{"compound": "HfO2 in the polar orthorhombic Pca2_1 structure with Y replacing 12.5% and Ge replacing 6.25% of the cations, charge-balanced by vacancies on 3.12% of the O sites", "system": "no applied stress, random alloy modelled by one Hf26Y4Ge2O62 SQS, single-domain, axis convention: 1 the longest axis, 3 parallel to P on the fluorite-referenced branch", "method": "LDA", "remark": "not checked against measurements", "piezoelectric strain coefficient d31 [pm/V]": -0.2, "piezoelectric strain coefficient d32 [pm/V]": -1.0, "piezoelectric strain coefficient d15 [pm/V]": 1.4, "piezoelectric strain coefficient d24 [pm/V]": 10.9}
{"compound": "polar orthorhombic (Pca21) Hf0.25Zr0.75O2 with Sc on 12.5% of the cation sites and compensating vacancies on 3.12% of the O sites", "system": "stress-free, one quasi-random Zr21Hf7Sc4O62 cell, single domain, axis 1 the long one and 3 along the polarization as counted from fluorite", "method": "PBEsol", "remark": "not checked against measurements", "piezoelectric strain coefficient d31 [pm/V]": 8.2, "piezoelectric strain coefficient d32 [pm/V]": -6.7, "piezoelectric strain coefficient d15 [pm/V]": 2.0, "piezoelectric strain coefficient d24 [pm/V]": 15.5}
{"compound": "HfO2 (polar orthorhombic Pca2₁) doped with Eu on 18.8% of the cation sublattice and charge-balanced by vacancies on 4.69% of O sites", "system": "no applied stress, random alloy modelled by one Hf26Eu6O61 SQS, single-domain, axis convention: 1 the longest axis, 3 parallel to P on the fluorite-referenced branch", "method": "PBEsol", "remark": "not checked against measurements; the polar phase is strongly distorted; a more distorted form of the stress-free polar phase is lower", "piezoelectric strain coefficient d31 [pm/V]": 3.0, "piezoelectric strain coefficient d32 [pm/V]": -1.4, "piezoelectric strain coefficient d15 [pm/V]": 5.2, "piezoelectric strain coefficient d24 [pm/V]": 9.3}
{"compound": "polar orthorhombic (Pca21) Hf0.5Zr0.5O2 with Ho on 12.5% of the cation sites and compensating vacancies on 3.12% of the O sites", "system": "stress-free, one quasi-random Hf14Zr14Ho4O62 cell, single domain, axis 1 the long one and 3 along the polarization as counted from fluorite", "method": "PBEsol", "remark": "not checked against measurements", "piezoelectric strain coefficient d31 [pm/V]": 3.1, "piezoelectric strain coefficient d32 [pm/V]": -3.5, "piezoelectric strain coefficient d15 [pm/V]": 4.5, "piezoelectric strain coefficient d24 [pm/V]": 11.5}